Calculated properties

We ran r2SCAN meta-GGA on ZrO<sub>2</sub> in the tetragonal P42/nmc structure with Nd replacing 6.25% of the cations, charge-balanced by vacancies on 1.56% of the O sites (epitaxially strained to the (111) plane of the polar phase at -2% biaxial strain, in its own lowest-energy orientation, single Zr<sub>30</sub>Nd<sub>2</sub>O<sub>63</sub> SQS) (remark: not checked against measurements) and found that its pseudocubic short-axis length is 5.104 Å, its second-longest pseudocubic lattice parameter is 5.140 Å and its length of the longest pseudocubic cell edge is 5.207 Å.
When tetragonal (P42/nmc) ZrO<sub>2</sub> co-doped with 6.25 at.% Mg and 6.25 at.% W (cation basis) (0 GPa, Zr<sub>28</sub>Mg<sub>2</sub>W<sub>2</sub>O<sub>64</sub> quasirandom supercell, single configuration) is calculated with HSE06 hybrid DFT (remark: not checked against measurements; the tetragonal cell is distorted, and is tetragonal only on average), the pseudocubic short-axis length is 5.071 Å, the second-longest pseudocubic lattice parameter is 5.073 Å and the length of the longest pseudocubic cell edge is 5.276 Å.
We ran r2SCAN meta-GGA on antipolar orthorhombic (Pbca) HfO2 with Gd on 6.25% of the cation sites and compensating vacancies on 1.56% of the O sites (clamped to the polar phase's (111) plane at -1% biaxial strain, in its own lowest orientation, one quasi-random Hf30Gd2O63 cell) (remark: not checked against measurements) and found that its pseudocubic short-axis length is 5.035 Å, its second-longest pseudocubic lattice parameter is 5.073 Å and its length of the longest pseudocubic cell edge is 5.223 Å.
We ran r2SCAN meta-GGA on antipolar Pbca-ZrO<sub>2</sub> with 12.5% of the host cations replaced by titanium (epitaxially strained to the (001) plane of the polar phase at -2% biaxial strain, in its own lowest-energy orientation, single Zr<sub>28</sub>Ti<sub>4</sub>O<sub>64</sub> SQS) (remark: not checked against measurements) and found that its pseudocubic short-axis length is 4.929 Å, its second-longest pseudocubic lattice parameter is 5.189 Å and its length of the longest pseudocubic cell edge is 5.225 Å.
We ran r²SCAN+rVV10 on antipolar orthorhombic (Pbca) Hf<sub>0.5</sub>Zr<sub>0.5</sub>O<sub>2</sub> doped with 3.12 cat.% Sr, charge-compensated by oxygen vacancies on 1.56% of the O sites (epitaxially strained to the (001) plane of the polar phase at -3% biaxial strain, in its own lowest-energy orientation, single Zr<sub>16</sub>Hf<sub>15</sub>SrO<sub>63</sub> SQS) (remark: not checked against measurements) and found that its pseudocubic short-axis length is 4.895 Å, its second-longest pseudocubic lattice parameter is 5.104 Å and its length of the longest pseudocubic cell edge is 5.302 Å.
We ran HSE06 hybrid DFT on m-phase Hf<sub>0.25</sub>Zr<sub>0.75</sub>O<sub>2</sub> (P21/c) with a titanium content of 6.25% of all cations (0 GPa, Zr<sub>23</sub>Hf<sub>7</sub>Ti<sub>2</sub>O<sub>64</sub> quasirandom supercell, single configuration) (remark: not checked against measurements) and found that its pseudocubic short-axis length is 5.125 Å, its second-longest pseudocubic lattice parameter is 5.170 Å and its length of the longest pseudocubic cell edge is 5.310 Å.
We ran r²SCAN+rVV10 on ZrO<sub>2</sub>:La,Cl (Pbcn, La cation fraction 6.25%, Cl anion fraction 3.12%) (0 GPa, Zr<sub>30</sub>La<sub>2</sub>O<sub>62</sub>Cl<sub>2</sub> quasirandom supercell, single configuration) (remark: not checked against measurements) and found that its pseudocubic short-axis length is 5.117 Å, its second-longest pseudocubic lattice parameter is 5.223 Å and its length of the longest pseudocubic cell edge is 5.502 Å.
We ran DFT (PBEsol) on polar orthorhombic (Pca21) Hf0.5Zr0.5O2 with Ca on 6.25% of the cation sites and compensating vacancies on 3.12% of the O sites (clamped to the polar phase's (111) plane at 0% biaxial strain, in its own lowest orientation, one quasi-random Hf15Zr15Ca2O62 cell) (remark: not checked against measurements) and found that its pseudocubic short-axis length is 5.042 Å, its second-longest pseudocubic lattice parameter is 5.101 Å and its length of the longest pseudocubic cell edge is 5.243 Å.
When monoclinic P21/c Hf<sub>0.25</sub>Zr<sub>0.75</sub>O<sub>2</sub> with 3.12% cation-site Mg doping and 1.56% of O sites vacant for charge compensation (0 GPa, Zr<sub>24</sub>Hf<sub>7</sub>MgO<sub>63</sub> quasirandom supercell, single configuration) is calculated with HSE06 hybrid DFT (remark: not checked against measurements), the pseudocubic short-axis length is 5.147 Å, the second-longest pseudocubic lattice parameter is 5.186 Å and the length of the longest pseudocubic cell edge is 5.312 Å.
We ran r²SCAN+rVV10 on antipolar orthorhombic (Pbca) HfO2 with Be on 3.12% of the cation sites and compensating vacancies on 1.56% of the O sites (clamped to the polar phase's (111) plane at -2% biaxial strain, in its own lowest orientation, one quasi-random Hf31BeO63 cell) (remark: not checked against measurements) and found that its pseudocubic short-axis length is 4.971 Å, its second-longest pseudocubic lattice parameter is 4.997 Å and its length of the longest pseudocubic cell edge is 5.182 Å.
We ran DFT (PBEsol) on antipolar Pbca-Hf<sub>0.5</sub>Zr<sub>0.5</sub>O<sub>2</sub> with 6.25% of the host cations replaced by tin (epitaxially strained to the (001) plane of the polar phase at -2% biaxial strain, in its own lowest-energy orientation, single Hf<sub>15</sub>Zr<sub>15</sub>Sn<sub>2</sub>O<sub>64</sub> SQS) (remark: not checked against measurements) and found that its pseudocubic short-axis length is 4.932 Å, its second-longest pseudocubic lattice parameter is 5.143 Å and its length of the longest pseudocubic cell edge is 5.236 Å.
When the tetragonal P42/nmc phase of Hf<sub>0.5</sub>Zr<sub>0.5</sub>O<sub>2</sub> with sulfur on 1.56% of the anion sites (0 GPa, Hf<sub>16</sub>Zr<sub>16</sub>O<sub>63</sub>S quasirandom supercell, single configuration) is calculated with DFT-LDA (remark: not checked against measurements), the pseudocubic short-axis length is 5.047 Å, the second-longest pseudocubic lattice parameter is 5.049 Å and the length of the longest pseudocubic cell edge is 5.157 Å.
When polar o-HfO<sub>2</sub> with 6.25% of the cations replaced by Ti (epitaxially strained to the (111) plane of the polar phase at -2% biaxial strain, in its own lowest-energy orientation, single Hf<sub>30</sub>Ti<sub>2</sub>O<sub>64</sub> SQS) is calculated with DFT (PBEsol) (remark: not checked against measurements), the pseudocubic short-axis length is 4.970 Å, the second-longest pseudocubic lattice parameter is 4.986 Å and the length of the longest pseudocubic cell edge is 5.172 Å.
When tetragonal (P42/nmc) ZrO<sub>2</sub> co-doped with 6.25 at.% Ba and 12.5 at.% Ta (cation basis) (0 GPa, Zr<sub>26</sub>Ta<sub>4</sub>Ba<sub>2</sub>O<sub>64</sub> quasirandom supercell, single configuration) is calculated with DFT-LDA (remark: not checked against measurements; the tetragonal cell is distorted, and is tetragonal only on average), the pseudocubic short-axis length is 5.100 Å, the second-longest pseudocubic lattice parameter is 5.129 Å and the length of the longest pseudocubic cell edge is 5.133 Å.
When antipolar orthorhombic (Pbca) ZrO<sub>2</sub> doped with 6.25 cat.% Ba, charge-compensated by oxygen vacancies on 3.12% of the O sites (epitaxially strained to the (001) plane of the polar phase at 0% biaxial strain, in its own lowest-energy orientation, single Zr<sub>30</sub>Ba<sub>2</sub>O<sub>62</sub> SQS) is calculated with r2SCAN meta-GGA (remark: not checked against measurements), the pseudocubic short-axis length is 5.072 Å, the second-longest pseudocubic lattice parameter is 5.160 Å and the length of the longest pseudocubic cell edge is 5.331 Å.
When antipolar orthorhombic (Pbca) Hf<sub>0.75</sub>Zr<sub>0.25</sub>O<sub>2</sub> doped with 6.25 cat.% Sc, charge-compensated by oxygen vacancies on 1.56% of the O sites (0 GPa, Hf<sub>23</sub>Zr<sub>7</sub>Sc<sub>2</sub>O<sub>63</sub> quasirandom supercell, single configuration) is calculated with DFT-LDA (remark: not checked against measurements), the pseudocubic short-axis length is 4.958 Å, the second-longest pseudocubic lattice parameter is 5.020 Å and the length of the longest pseudocubic cell edge is 5.177 Å.
We ran r2SCAN meta-GGA on antipolar Pbca-HfO<sub>2</sub> with 12.5% of the host cations replaced by cerium (epitaxially strained to the (111) plane of the polar phase at -2% biaxial strain, in its own lowest-energy orientation, single Hf<sub>28</sub>Ce<sub>4</sub>O<sub>64</sub> SQS) (remark: not checked against measurements) and found that its pseudocubic short-axis length is 5.040 Å, its second-longest pseudocubic lattice parameter is 5.093 Å and its length of the longest pseudocubic cell edge is 5.232 Å.
When antipolar orthorhombic (Pbca) ZrO<sub>2</sub> doped with 6.25 cat.% Lu, charge-compensated by oxygen vacancies on 1.56% of the O sites (epitaxially strained to the (001) plane of the polar phase at 0% biaxial strain, in its own lowest-energy orientation, single Zr<sub>30</sub>Lu<sub>2</sub>O<sub>63</sub> SQS) is calculated with DFT (PBEsol) (remark: not checked against measurements), the pseudocubic short-axis length is 5.043 Å, the second-longest pseudocubic lattice parameter is 5.061 Å and the length of the longest pseudocubic cell edge is 5.261 Å.
We ran r2SCAN meta-GGA on tetragonal (P42/nmc) HfO<sub>2</sub> co-doped with 3.12 at.% Sr and 6.25 at.% Ta (cation basis) (0 GPa, Hf<sub>29</sub>Ta<sub>2</sub>SrO<sub>64</sub> quasirandom supercell, single configuration) (remark: not checked against measurements; the tetragonal cell is distorted, and is tetragonal only on average) and found that its pseudocubic short-axis length is 5.097 Å, its second-longest pseudocubic lattice parameter is 5.099 Å and its length of the longest pseudocubic cell edge is 5.160 Å.
When antipolar orthorhombic (Pbca) ZrO2 with Na on 6.25% of the cation sites and compensating vacancies on 4.69% of the O sites (stress-free, one quasi-random Zr30Na2O61 cell) is calculated with r2SCAN meta-GGA (remark: not checked against measurements), the pseudocubic short-axis length is 5.046 Å, the second-longest pseudocubic lattice parameter is 5.148 Å and the length of the longest pseudocubic cell edge is 5.260 Å.
When (La, P):Hf<sub>0.5</sub>Zr<sub>0.5</sub>O<sub>2</sub>, antipolar orthorhombic Pbca, La/(all cations) = 3.12%, P/(all cations) = 3.12% (0 GPa, Hf<sub>15</sub>Zr<sub>15</sub>LaPO<sub>64</sub> quasirandom supercell, single configuration) is calculated with r²SCAN+rVV10 (remark: not checked against measurements), the pseudocubic short-axis length is 5.030 Å, the second-longest pseudocubic lattice parameter is 5.105 Å and the length of the longest pseudocubic cell edge is 5.270 Å.
We ran DFT-LDA on antipolar orthorhombic (Pbca) Hf<sub>0.75</sub>Zr<sub>0.25</sub>O<sub>2</sub> doped with 3.12 cat.% Ca, charge-compensated by oxygen vacancies on 1.56% of the O sites (0 GPa, Hf<sub>23</sub>Zr<sub>8</sub>CaO<sub>63</sub> quasirandom supercell, single configuration) (remark: not checked against measurements) and found that its pseudocubic short-axis length is 4.962 Å, its second-longest pseudocubic lattice parameter is 5.030 Å and its length of the longest pseudocubic cell edge is 5.191 Å.
When (Si, Ce):ZrO<sub>2</sub>, antipolar orthorhombic Pbca, Si/(all cations) = 3.12%, Ce/(all cations) = 3.12% (0 GPa, Zr<sub>30</sub>SiCeO<sub>64</sub> quasirandom supercell, single configuration) is calculated with r2SCAN meta-GGA (remark: not checked against measurements), the pseudocubic short-axis length is 5.048 Å, the second-longest pseudocubic lattice parameter is 5.111 Å and the length of the longest pseudocubic cell edge is 5.261 Å.
When (La, V):HfO<sub>2</sub>, antipolar orthorhombic Pbca, La/(all cations) = 6.25%, V/(all cations) = 6.25% (0 GPa, Hf<sub>28</sub>La<sub>2</sub>V<sub>2</sub>O<sub>64</sub> quasirandom supercell, single configuration) is calculated with DFT-LDA (remark: not checked against measurements), the pseudocubic short-axis length is 4.973 Å, the second-longest pseudocubic lattice parameter is 5.024 Å and the length of the longest pseudocubic cell edge is 5.180 Å.
When (Ba, Ta):HfO<sub>2</sub>, antipolar orthorhombic Pbca, Ba/(all cations) = 6.25%, Ta/(all cations) = 12.5% (0 GPa, Hf<sub>26</sub>Ta<sub>4</sub>Ba<sub>2</sub>O<sub>64</sub> quasirandom supercell, single configuration) is calculated with DFT-LDA (remark: not checked against measurements), the pseudocubic short-axis length is 4.984 Å, the second-longest pseudocubic lattice parameter is 5.033 Å and the length of the longest pseudocubic cell edge is 5.208 Å.
When polar Pca2₁ HfO<sub>2</sub> containing Ca on 6.25% of cation sites together with compensating O-site vacancies on 3.12% of O sites (epitaxially strained to the (001) plane of the polar phase at 0% biaxial strain, in its own lowest-energy orientation, single Hf<sub>30</sub>Ca<sub>2</sub>O<sub>62</sub> SQS) is calculated with r²SCAN+rVV10 (remark: not checked against measurements), the pseudocubic short-axis length is 5.023 Å, the second-longest pseudocubic lattice parameter is 5.085 Å and the length of the longest pseudocubic cell edge is 5.241 Å.
We ran DFT (PBEsol) on polar Pca2₁ HfO<sub>2</sub> containing Er on 6.25% of cation sites together with compensating O-site vacancies on 1.56% of O sites (epitaxially strained to the (111) plane of the polar phase at +2% biaxial strain, in its own lowest-energy orientation, single Hf<sub>30</sub>Er<sub>2</sub>O<sub>63</sub> SQS) (remark: not checked against measurements) and found that its pseudocubic short-axis length is 5.075 Å, its second-longest pseudocubic lattice parameter is 5.103 Å and its length of the longest pseudocubic cell edge is 5.281 Å.
We ran r2SCAN meta-GGA on monoclinic (P21/c) Hf0.5Zr0.5O2 with Sc on 3.12% of the cation sites and F on 1.56% of the anion sites (stress-free, one quasi-random Zr16Hf15ScO63F cell) (remark: not checked against measurements) and found that its pseudocubic short-axis length is 5.138 Å, its second-longest pseudocubic lattice parameter is 5.198 Å and its length of the longest pseudocubic cell edge is 5.316 Å.
When (Sc, P):HfO<sub>2</sub>, antipolar orthorhombic Pbca, Sc/(all cations) = 6.25%, P/(all cations) = 6.25% (0 GPa, Hf<sub>28</sub>Sc<sub>2</sub>P<sub>2</sub>O<sub>64</sub> quasirandom supercell, single configuration) is calculated with r²SCAN+rVV10 (remark: not checked against measurements), the pseudocubic short-axis length is 5.015 Å, the second-longest pseudocubic lattice parameter is 5.064 Å and the length of the longest pseudocubic cell edge is 5.192 Å.
We ran DFT-LDA on tetragonal (P42/nmc) HfO<sub>2</sub> co-doped with 3.12 at.% Al and 3.12 at.% P (cation basis) (0 GPa, Hf<sub>30</sub>AlPO<sub>64</sub> quasirandom supercell, single configuration) (remark: not checked against measurements; the tetragonal cell is distorted, and is tetragonal only on average) and found that its pseudocubic short-axis length is 4.999 Å, its second-longest pseudocubic lattice parameter is 5.000 Å and its length of the longest pseudocubic cell edge is 5.113 Å.
We ran r2SCAN meta-GGA on Al-substituted ZrO<sub>2</sub> in the tetragonal P42/nmc structure (12.5% of cation sites, filled layer by layer in adjacent planes normal to the polar phase's c axis) with charge-balancing vacancies on 3.12% of the O sublattice (relaxed lattice, Zr<sub>28</sub>Al<sub>4</sub>O<sub>62</sub> simulation cell) (remark: not checked against measurements; the tetragonal cell has distorted in this method) and found that its pseudocubic short-axis length is 5.056 Å, its second-longest pseudocubic lattice parameter is 5.087 Å and its length of the longest pseudocubic cell edge is 5.236 Å.
When polar Pca2₁ Hf<sub>0.5</sub>Zr<sub>0.5</sub>O<sub>2</sub> containing Sr on 6.25% of cation sites together with compensating O-site vacancies on 3.12% of O sites (epitaxially strained to the (111) plane of the polar phase at -2% biaxial strain, in its own lowest-energy orientation, single Hf<sub>15</sub>Zr<sub>15</sub>Sr<sub>2</sub>O<sub>62</sub> SQS) is calculated with r²SCAN+rVV10 (remark: not checked against measurements), the pseudocubic short-axis length is 5.021 Å, the second-longest pseudocubic lattice parameter is 5.091 Å and the length of the longest pseudocubic cell edge is 5.234 Å.